Calculated properties

CaF₂ (Fm-3m, no. 225), +1% strain applied along the [001] axis by PBEsol+D3(BJ) -> strain energy per atom 0.579 meV atom⁻¹, uniaxial stress σ (positive in tension) 1.475 GPa
NaCl-type SrSe, (001) biaxial strain, ε = -3.6% by optB88-vdW -> strain energy per atom 33.72 meV atom⁻¹, mean biaxial stress (tension positive) -5.326 GPa
hexagonal diamond Si, +2.4% uniaxial deformation along [11-20], cell otherwise fixed by GFN1-xTB (tight binding) -> strain energy per atom 5.661 meV atom⁻¹, uniaxial stress σ (positive in tension) 3.326 GPa
AlB2-type ZrB2 (P6/mmm), -2.4% biaxial strain in the (11-20) plane by PET-OMat-S (machine-learned potential) -> strain energy per atom 22.51 meV atom⁻¹, mean biaxial stress (tension positive) -15.27 GPa